DFT results

the gas-phase dissociation SeH(NEt2)⁻ (in loosely held pieces) → Se(NEt2)⁻ + H was studied in ωB97M-V//ωB97X-D3(BJ) (remark: not checked against measurements), where its dissociation energy at 0 K equals 1.76 eV. the gas-phase dissociation Co(acac)(C2H4)⁺ → Co(C2H4)⁺ + acac (acac: acetylacetonato) was studied in ωB97M-V//ωB97X-D3(BJ) (remark: not checked against measurements), where its dissociation energy at 0 K equals 4.18 eV. Within ωB97M-V//ωB97X-D3(BJ), the gas-phase dissociation TiCl3(dmae)⁺ (rearranged) → TiCl3 + dmae⁺ (rearranged) (dmae: 2-dimethylaminoethoxo) (remark: not checked against measurements) is found to have a dissociation energy at 0 K of 0.71 eV. Within ωB97M-V//ωB97X-D3(BJ), the gas-phase dissociation NbCl5(thf)⁺ → NbCl5 + THF⁺ (thf: tetrahydrofuran) (remark: not checked against measurements) is found to have a dissociation energy at 0 K of 0.83 eV. Within ωB97M-V//ωB97X-D3(BJ), the gas-phase dissociation LaH(NEtMe)2⁻ → La(NEtMe)2 + H⁻ (remark: not checked against measurements) is found to have a dissociation energy at 0 K of 2.61 eV. the gas-phase dissociation Rh(iPr-amd)(C2H4)⁺ → Rh(C2H4)⁺ + iPr-amd (iPr-amd: N,N'-diisopropylacetamidinato) was studied in ωB97M-V//ωB97X-D3(BJ) (remark: not checked against measurements), where its dissociation energy at 0 K equals 3.79 eV. the gas-phase dissociation CrO2Et2⁺ (rearranged) → Cr(O)Et2 + O⁺ was studied in ωB97M-V//ωB97X-D3(BJ) (remark: not checked against measurements; unsure, as CCSD(T) disagrees; the double hybrid and the other functionals disagree), where its dissociation energy at 0 K equals 11.00 eV. Within ωB97M-V//ωB97X-D3(BJ), the gas-phase dissociation SnCl(NMe2)2⁺ → SnCl(NMe2) + NMe2⁺ (rearranged) (remark: not checked against measurements; a ground state's spin is unsure; the ion is at best metastable) is found to have a dissociation energy at 0 K of -0.56 eV.